Simulation summary

With transition-state theory on r²SCAN+rVV10, we obtain for the reaction N-H* + HfCl4 → N-HfCl3* + HCl on aminated m-HfO2(001) with 3.8 bridging NH2/nm² and 3.8 bridging OH/nm² (10 Pa gas pressure, 1.06 nm² cell) (remark: this method missed its lab check on sticking probabilities; the slab has a lower form; with estimated vibrations) a base-10 logarithm of the per-site net rate in s⁻¹ at 150 °C, assuming no competing reactions of -3.0, a base-10 logarithm of the per-site net rate in s⁻¹ at 250 °C, assuming no competing reactions of 0.0, a base-10 logarithm of the per-site net rate in s⁻¹ at 350 °C, assuming no competing reactions of 2.0 and a base-10 logarithm of the per-site net rate in s⁻¹ at 450 °C, assuming no competing reactions of 3.4.

With optB88-vdW//r²SCAN+rVV10, we obtain for the reaction HfCp2Cl2 → Hf(C5H5)2Cl* + Cl* (HfCp2Cl2 = dichlorobis(cyclopentadienyl)hafnium) at a full inhibitor layer of butanethiol (bound by BuSH → C4H9S* + ½ H2; 6.1 per nm²), less one molecule per cell, on bare W(110) slab (slab cell with a surface area of 1.48 nm²) (remark: not checked against measurements; a product has no bond to the surface, and might desorb; the reference layer relaxed to a lower form) an adsorbed-product state energy with respect to the isolated reactants of 0.49 eV.

Calculations on the reaction Ru(tmm)(CO)3 → Ru(tmm)(CO)2* + CO* (Ru(tmm)(CO)3 = tricarbonyl(trimethylenemethane)ruthenium) at a full inhibitor layer of 1-octanethiol (bound by OctSH → C8H17S* + ½ H2; 5.6 per nm²), less one molecule per cell, on bare TiN(100) (1.78 nm² cell, gas at 10 Pa) with transition-state theory on optB88-vdW//r²SCAN+rVV10 (remark: not checked against measurements; a higher saddle may lie on the way; from a constrained structure, not a true saddle; the reference layer relaxed to a lower form; with estimated vibrations) yield a log10 of the rate constant of the reverse reaction in s⁻¹ at 250 °C of 5.1.

Calculations on the reaction O-H* + Si(NCO)4 → O-Si(NCO)3* + HNCO at a full inhibitor layer of (dimethylamino)trimethylsilane (bound by SiMe3(NMe2) + H* → SiC3H9* + C2H7N; 0.7 per nm²) on methylated amorphous SiO2 as a model for SiOCH, with 2.8 Si–CH3 nm⁻² and 1.4 OH nm⁻² (slab cell with a surface area of 1.45 nm²) with ωB97M-V//r²SCAN+rVV10 (remark: not checked against measurements; one patch of a glass that a learned potential made; the slab may have a lower form) yield an E_TS relative to the separated reactants of 1.06 eV, a ΔE‡ (from the adsorbed state) of 1.88 eV, a ΔE_TS = E_TS(with inhibitor) − E_TS(without inhibitor), best site on each surface of 0.47 eV, an adsorbed-product state energy with respect to the isolated reactants of -0.71 eV and an overall energy change of reaction from isolated reactants to isolated products of -0.33 eV.

With transition-state theory on r²SCAN+rVV10, we obtain for (cyclopentadienyl)tris(dimethylamido)hafnium adsorbed on a full inhibitor layer of butyl(dimethylamino)dimethylsilane (bound by SiMe2(nBu)(NMe2) → SiC8H20N* + ½ H2; 1.9 per nm²) on bare Ru(0001) slab (slab cell with a surface area of 1.57 nm²) (remark: not checked against measurements; with estimated vibrations) an Arrhenius E_a for molecular desorption at 250 °C of 0.66 eV, a log10(ν_des / s⁻¹) for desorption of the intact molecule at 250 °C of 19.1, a decadic logarithm of the molecular desorption rate constant in s⁻¹ at 150 °C of 11.2 and a decadic logarithm of the molecular desorption rate constant in s⁻¹ at 250 °C of 12.7.